## H atom transfer from adsorbed CH₃C(CH₂)CH₃ to the Al-terminated NiAl(100) surface, leaving CH₃C(CH₂)CH₂*
harmonic transition-state theory on r2SCAN+rVV10//rev-vdW-DF2 results
remark: the same calculation in rev-vdW-DF2 missed its lab check on barriers
log10 k_fwd (s⁻¹) at 200 °C: 2.3
log10 k_fwd (s⁻¹) at 300 °C: 4.0
log10 k_fwd (s⁻¹) at 400 °C: 5.3
log10 of the backward rate constant in site⁻¹ s⁻¹ at 300 °C and unit coverages: 0.0
log₁₀ of the surface reaction probability per collision from the gas phase at 300 °C: 0.0

## SiO₂(101) (α-cristobalite, 4.9 single silanols/nm²), band of the symmetric C-H stretch of CH2 bonded to C and O (one mode per cell) at the reacting site after the step O-H* + SiMe3(OEt) → O-SiMe2(OEt)* + CH4, supercell cross-section 1.6 nm²
rev-vdW-DF2 results
remark: not checked against measurements; the product may have lower forms
out-of-plane IR intensity per cell: 29 km/mol

## monoclinic ZrO2 (space group P21/c), interstitial C, net spin 1 μB at charge -3 and 0 μB at charge -4, in a metastable form at charge -4
DFT-r2SCAN results
remark: one charge is never the lowest (negative U); the same atoms are lower as another defect; the host also self-traps holes; such energies were too low in their lab check
vertical optical emission energy, defect to valence band, charge -4 before capture: 2.22 eV

## a-InZnO (In:Zn = 1:2), O atom (bonded to 1 In and 3 Zn; 2.81 Å from the defect) at interstitial H (charge +1; as a hydroxyl; nearest metals Zn at 2.4 Å, Zn at 2.5 Å, Zn at 2.6 Å, In at 2.7 Å and Zn at 3.0 Å)
DFT-r2SCAN results
remark: such values missed their lab check; a learned potential made the glass
C_Q (e²qQ/h) of ¹⁷O: 2.09 MHz
quadrupole asymmetry parameter η: 0.67